{"compound": "MoWLa2C3(010) surface", "space_group": "Cm", "system": "thickness t = 6.8 Å", "method": "rev-vdW-DF2", "DOS within ~0.2 eV of EF [states/eV per atom]": 0.605}
{"compound": "TaMo2Si6", "space_group": "C2/m", "system": "(100) surface, 11.8 Å film", "method": "DFT (r2SCAN)", "DOS within ~0.2 eV of EF [states/eV per atom]": 0.303}
{"compound": "ScCaB4(11-20) surface", "space_group": "P6/mmm", "system": "thickness t = 4.8 Å", "method": "DFT-PBEsol", "DOS within ~0.2 eV of EF [states/eV per atom]": 0.827}
{"compound": "HfIr2Zn", "space_group": "Fm-3m", "system": "(110) surface, 11.0 Å film", "method": "optB86b-vdW", "remark": "doubtful", "DOS within ~0.2 eV of EF [states/eV per atom]": 0.484}
{"compound": "SrMgZn2", "space_group": "R-3m", "system": "(11-20) surface, 4.6 Å film", "method": "DFT (r2SCAN)", "DOS within ~0.2 eV of EF [states/eV per atom]": 0.901}
{"compound": "RhPd2Cu5", "space_group": "I4/mmm", "system": "(100) surface, 7.6 Å film", "method": "DFT (r2SCAN)", "remark": "doubtful", "DOS within ~0.2 eV of EF [states/eV per atom]": 0.838}
{"compound": "RhIr4(110) surface", "space_group": "I4/m", "system": "thickness t = 8.5 Å", "method": "DFT (r2SCAN)", "DOS within ~0.2 eV of EF [states/eV per atom]": 1.327}
{"compound": "CoFe3Mn", "system": "(010) slab, film thickness ~8 Å, plane indexed on the ordered lattice", "method": "hybrid DFT (HSE06)", "DOS within ~0.2 eV of EF [states/eV per atom]": 0.334, "DOS spin polarization near EF [%]": -39.90, "maximum local spin moment [Bohr magnetons]": 3.871}
{"compound": "CaLaPd4Ga2", "space_group": "P-6m2", "system": "(11-20) surface, 10.9 Å film", "method": "DFT (r2SCAN)", "remark": "doubtful", "DOS within ~0.2 eV of EF [states/eV per atom]": 0.535}
{"compound": "HfGe2(0001) surface", "space_group": "P6_222", "system": "thickness t = 21.0 Å", "method": "r²SCAN+SOC", "DOS within ~0.2 eV of EF [states/eV per atom]": 0.424}
{"compound": "AgInSn3", "space_group": "C2/m", "system": "(001) surface, 11.6 Å film", "method": "v2-sregTM", "DOS within ~0.2 eV of EF [states/eV per atom]": 0.401}
{"compound": "Ca2ScCu9", "space_group": "C2/m", "system": "(100) surface, 4.1 Å film", "method": "r²SCAN+D3(BJ)-ATM", "remark": "doubtful", "DOS within ~0.2 eV of EF [states/eV per atom]": 0.565}
{"compound": "Ni2CoMo2Si4(10-10) surface", "space_group": "P-3m1", "system": "thickness t = 13.0 Å", "method": "DFT-PBEsol", "DOS within ~0.2 eV of EF [states/eV per atom]": 0.769}
{"compound": "Au4RhY5", "space_group": "P4/mmm", "method": "r²SCAN+SOC", "DOS within ~0.2 eV of EF [states/eV per atom]": 0.551}
{"compound": "Nb2HfSi2", "space_group": "P4/mbm", "method": "MS0", "DOS within ~0.2 eV of EF [states/eV per atom]": 0.216}
{"compound": "MnScSi", "system": "(100) slab, ≈8-Å-thick layer with the outermost Mn substituted by Fe, indices in the ordered crystal's lattice basis", "method": "SOGGA", "DOS within ~0.2 eV of EF [states/eV per atom]": 0.779, "DOS spin polarization near EF [%]": -12.68, "maximum local spin moment [Bohr magnetons]": 1.925}
{"compound": "LaPtGa2", "system": "(001) film, about 9 Å thick (on the ordered crystal's own axes), with Sn for the outermost Ga", "method": "DFT-PBEsol", "DOS within ~0.2 eV of EF [states/eV per atom]": 0.770}
{"compound": "Ca2Mg4Zn", "space_group": "R-3m", "method": "PBEsol+D3(BJ)", "DOS within ~0.2 eV of EF [states/eV per atom]": 0.538}
{"compound": "Sn2NiPd(10-10) surface", "space_group": "P-3m1", "system": "thickness t = 6.9 Å", "method": "hybrid DFT (HSE06)", "remark": "doubtful", "DOS within ~0.2 eV of EF [states/eV per atom]": 0.351}
{"compound": "Ni5V", "space_group": "Cmmm", "method": "hybrid DFT (HSE06)", "DOS within ~0.2 eV of EF [states/eV per atom]": 0.557}
{"compound": "PtGdSi", "system": "(110) slab, ~7 Å thick, outermost Pt replaced by Au", "method": "DFT-PBEsol", "DOS within ~0.2 eV of EF [states/eV per atom]": 0.766, "DOS spin polarization near EF [%]": -6.15, "maximum local spin moment [Bohr magnetons]": 7.013}
{"compound": "MnAlSi", "space_group": "P4/nmm", "system": "(001) surface, 17.1 Å film", "method": "DFT (r2SCAN)", "DOS within ~0.2 eV of EF [states/eV per atom]": 0.355, "DOS spin polarization near EF [%]": 26.40, "maximum local spin moment [Bohr magnetons]": 2.367}
{"compound": "BiAu2Sr2", "system": "(110) slab, ≈14-Å-thick layer with the outermost Sr substituted by La, indices in the ordered crystal's lattice basis", "method": "HISS", "DOS within ~0.2 eV of EF [states/eV per atom]": 0.364}
{"compound": "PdAgF4", "system": "(100) film, about 11 Å thick ({110} on the underlying tetragonal axes), with Br for the outermost F", "method": "HSE03", "DOS within ~0.2 eV of EF [states/eV per atom]": 0.339}